Computed values

reaction Ru(Me-amd)* → Ru* + Me-amd* on Ru(10-15) precovered with 13.3 O per nm², 1.35 nm² cell, Me-amd: N,N'-dimethylacetamidinate | rev-vdW-DF2 (remark: this method missed its lab check on clean surfaces' barriers; the layer rearranges into a higher form than its reference, and a lower one may exist; the search may have missed a lower arrangement of the layer; no saddle, and the path may rise further; the top lies below the separated reactants or products) | proposed-path E_max relative to infinitely separated product adsorbates: -0.05 eV
elementary step SiH₂I₂* → SiH₂I* + I* on the Ni/Si-terminated NiSi(111) surface precovered by 1.9 acac nm⁻², 1.54 nm² cell, acac: acetylacetonate | RPBE//rev-vdW-DF2 (remark: no saddle was found on the path) | proposed-path E_max relative to infinitely separated product adsorbates: 1.34 eV
surface reaction SiH₂I₂* → SiH₂I* + I* on the silicon-terminated (111) face of C54-phase TiSi₂ at an initial CH₃CH(CH₃)O coverage of 4.4 per nm², in-plane cell area 1.36 nm² | optB88-vdW//rev-vdW-DF2 (remark: the same calculation in rev-vdW-DF2 missed its lab check on clean surfaces' barriers; the surface itself rearranges; the layer rearranges into a higher form than its reference, and a lower one may exist; the layer has a lower arrangement that the search missed; counts from the reactant's rearranged layer; the top may be too high, as its layer is in a higher form than the reactant's; the search may have missed a lower arrangement of the layer; getting through the layer probably has a higher barrier; no saddle, and the path may rise further) | proposed-path E_max relative to infinitely separated product adsorbates: 0.98 eV